DFT results

Calculations on In7Sn2 (#162) (+0.8% biaxial strain in the (11-20) plane) with PET-OMat-S (machine-learned potential) yield an energy relative to the unstrained cell of -0.096 meV/atom and a mean in-plane stress, positive in tension of -0.041 GPa.

Calculations on beta-TeO3 (+3% uniaxial strain along [0001], other dimensions held) with DFT-PBEsol yield an energy relative to the unstrained cell of 7.730 meV/atom and a uniaxial stress, positive in tension of 7.494 GPa.

Calculations on hexagonal close-packed Ru (+3% uniaxial strain along [0001], other dimensions held) with MACE-MPA-0 (machine-learned potential) yield an energy relative to the unstrained cell of 23.32 meV/atom and a uniaxial stress, positive in tension of 17.28 GPa.

With DFT-r2SCAN, we obtain for MgZn5Te6 (#156) (+0.8% biaxial strain in the (10-10) plane) an energy relative to the unstrained cell of 1.026 meV/atom and a mean in-plane stress, positive in tension of 0.694 GPa.

Calculations on Zr2N2Se (#194) (-1% biaxial strain in the (0001) plane) with DFT-PBEsol yield an energy relative to the unstrained cell of 3.212 meV/atom and a mean in-plane stress, positive in tension of -3.501 GPa.

Calculations on L12 CrPt3 (#221) (-1.5% biaxial strain in the (001) plane) with PET-OMat-S (machine-learned potential) yield an energy relative to the unstrained cell of 5.873 meV/atom and a mean in-plane stress, positive in tension of -4.332 GPa.

With BEEF-vdW, we obtain for Pt3TeS5 (Cm) (+1.5% uniaxial strain along [010]) (remark: doubtful: it relaxed to a cell whose proportions differ from the given one's by over 8%) an energy relative to the unstrained cell of 1.834 meV/atom and a uniaxial stress, positive in tension of 1.742 GPa.

Calculations on SrCu2O2 (#141) (+1.6% uniaxial strain along [110]) with rigid-ion Morse (force field) (remark: doubtful: it relaxed to a cell whose proportions differ from the given one's by over 8%) yield an energy relative to the unstrained cell of 0.500 meV/atom and a uniaxial stress, positive in tension of 0.738 GPa.

With MACE-MPA-0 (machine-learned potential), we obtain for PbCO2Cl (#12) (+1% biaxial strain in the (010) plane) an energy relative to the unstrained cell of 0.372 meV/atom and a mean in-plane stress, positive in tension of 0.343 GPa.

Calculations on ordered InP0.5As0.5 (#156) (+2.4% biaxial strain in the (0001) plane, other dimensions held) with DFT-PBEsol yield an energy relative to the unstrained cell of 13.02 meV/atom and a mean in-plane stress, positive in tension of 3.099 GPa.

With DFT (LDA), we obtain for SnO (#31) (+1.2% shear strain between [100] and [001]) an energy relative to the unstrained cell of 0.197 meV/atom and a shear stress of 0.298 GPa.

With rev-vdW-DF2, we obtain for LuMgNO (P4/mmm) (+3% biaxial strain in the (110) plane, other dimensions held) an energy relative to the unstrained cell of 25.17 meV/atom and a mean in-plane stress, positive in tension of 10.42 GPa.

Calculations on rocksaline MgMoN2 (+1% uniaxial strain along [0001]) with DFT-PBEsol yield an energy relative to the unstrained cell of 1.351 meV/atom and a uniaxial stress, positive in tension of 5.019 GPa.

Calculations on WPd2Ag (#123) (-0.75% biaxial strain in the (001) plane) with MACE-MPA-0 (machine-learned potential) yield an energy relative to the unstrained cell of 1.477 meV/atom and a mean in-plane stress, positive in tension of -1.992 GPa.

Calculations on Al3B2As5 (R3m) (+2.4% biaxial strain in the (10-10) plane) with MS0 yield an energy relative to the unstrained cell of 13.98 meV/atom and a mean in-plane stress, positive in tension of 4.700 GPa.

Calculations on Cu2ZnSnS4 (I-42m) (-1.5% uniaxial strain along [100]) with DFT (LDA) yield an energy relative to the unstrained cell of 0.752 meV/atom and a uniaxial stress, positive in tension of -0.827 GPa.

Calculations on BaSe3 (#113) (+3.6% uniaxial strain along [100]) with PET-MAD-S 1.6 (machine-learned potential) yield an energy relative to the unstrained cell of 3.741 meV/atom and a uniaxial stress, positive in tension of 1.114 GPa.

With PET-OMat-S+D3(BJ) (machine-learned potential), we obtain for Sb2Se2Te (#166) (-2% uniaxial strain along [11-20]) an energy relative to the unstrained cell of 1.608 meV/atom and a uniaxial stress, positive in tension of -0.884 GPa.

With PET-MAD-S 1.6 (machine-learned potential), we obtain for ordered Sc0.75In0.25N (#65) (+3% biaxial strain in the (001) plane) an energy relative to the unstrained cell of 27.21 meV/atom and a mean in-plane stress, positive in tension of 12.01 GPa.

With r²SCAN+D3(BJ)-ATM, we obtain for Cu2ZnI4 (I-42m) (+1% uniaxial strain along [100]) an energy relative to the unstrained cell of 0.205 meV/atom and a uniaxial stress, positive in tension of 0.217 GPa.

Calculations on BeCdGeS3O (#1) (-1% biaxial strain in the (010) plane) with MACE-MPA-0 (machine-learned potential) yield an energy relative to the unstrained cell of 1.211 meV/atom and a mean in-plane stress, positive in tension of -1.027 GPa.

With rVV10, we obtain for α-SnSe (#62) (-0.8% uniaxial strain along [100]) an energy relative to the unstrained cell of 0.264 meV/atom and a uniaxial stress, positive in tension of -0.364 GPa.

With PET-MAD-S 1.6 (machine-learned potential), we obtain for ordered Si1.5Ge0.5C3 (#8) (+1.5% biaxial strain in the (100) plane) an energy relative to the unstrained cell of 7.217 meV/atom and a mean in-plane stress, positive in tension of 7.364 GPa.

With SevenNet-0+D3(BJ) (machine-learned potential), we obtain for dehydroxylated pyrophyllite (Al2Si4O11) (+2.25% biaxial strain in the (001) plane) an energy relative to the unstrained cell of 12.05 meV/atom and a mean in-plane stress, positive in tension of 6.710 GPa.